DFT results

formula; space group; system; theory; cubic forces at classical thermal displacements percent of harmonic; four phonon percent of heat carrying phonons scattering; tunnelling percent of conductivity
AlPSi; R3m, no. 160; absolute temperature 300 K; r2SCAN; 15; 7; 0.00
BiIrTe; P213; at 300 K; r2SCAN; 13; 4; 0.00
BiCoTeO6; P-31c; at 300 K; r2SCAN+U; 13; 7; 4
Sr5Si2N6; C2/c; at 600 K; r2SCAN; 20; 23; 43
Bi2CuIrO8; Cmmm; at 300 K; r2SCAN; 16; 12; 5
schafarzikite-type NiO₄Sb₂; -; absolute temperature 600 K; r2SCAN+U; 23; 31; 27
GdO₄Ru; C2/c, no. 15; absolute temperature 600 K; r2SCAN; 22; 8; 10
P₈Sr₅; C2/m, no. 12; absolute temperature 300 K; r2SCAN+rVV10; 18; 13; 5
Al₄MnSe₈Zn; P4̄, no. 81; absolute temperature 600 K; r2SCAN+rVV10; 25; 14; 5
F₆K₂Zr; C2/c, no. 15; absolute temperature 300 K; r2SCAN; 18; 18; 33
O₄PdZn₂; Imma, no. 74; absolute temperature 600 K; r2SCAN; 23; 13; 6
Sr2CdWO6; P21/c; at 300 K; r2SCAN; 16; 10; 18
AgAlCd₂O₄; I4̄2m, no. 121; absolute temperature 300 K; r2SCAN; 21; 37; 21
CuLaSSe; P2₁/c, no. 14; absolute temperature 300 K; r2SCAN; 20; 15; 13
Ba₃InLaSe₆; R3̄c, no. 167; absolute temperature 300 K; r2SCAN+rVV10; 19; 6; 17
SrBiO3; R3; at 300 K; r2SCAN; 16; 8; 18
Sr2NdSbO6; P21/c; at 600 K; r2SCAN; 21; 20; 36
As₂BaGe₂; P4₂mc, no. 105; absolute temperature 600 K; r2SCAN+rVV10; 27; 13; 19
O₄SiV₂; Pnma, no. 62; absolute temperature 300 K; r2SCAN+U; 15; 4; 2
BaIn₂Te₄; Cccm, no. 66; absolute temperature 600 K; r2SCAN+rVV10; 29; 15; 13
CuO₂Rb; Cmcm, no. 63; absolute temperature 300 K; r2SCAN; 17; 18; 5
Mn₃SbTe₃; P6₃/m, no. 176; absolute temperature 300 K; r2SCAN+rVV10; 26; 7; 9
Co₂F₆Ni; P4₂/mnm, no. 136; absolute temperature 600 K; r2SCAN+U; 29; 18; 16
FeO₇P₂Sr; P2₁/c, no. 14; absolute temperature 300 K; r2SCAN+U; 13; 8; 17